Simulation summary

Calculations on intermetallic Sc6RhIr5 (Cmmm) with r²SCAN yield a modulus of rigidity of 73.3 GPa, an E-modulus of 193 GPa, a Poisson coefficient of 0.32, a mass density of 11.1 g/cm^3, a bulk modulus of 176 GPa and a universal anisotropy index A^U of 0.14.
With r²SCAN, we obtain for the calcium palladium germanide CaPd5Ge2 (Immm) a mean Bader effective charge QB of Ca of 1.45 e, a mean Bader effective charge QB of Pd of -0.39 e and a mean Bader effective charge QB of Ge of 0.26 e.
With r²SCAN, we obtain for intermetallic Sc2Pd3In2 (R-3m) a color coordinate L* of 77, a CIE a* of -1, a CIELAB b* of 5 and a C* (CIELAB color) of 5.
Calculations on intermetallic YAu8Al4 (I4/mmm) with r²SCAN yield a mean Bader effective charge QB of Y of 1.89 e, a mean Bader effective charge QB of Au of -1.16 e and a mean Bader effective charge QB of Al of 1.86 e.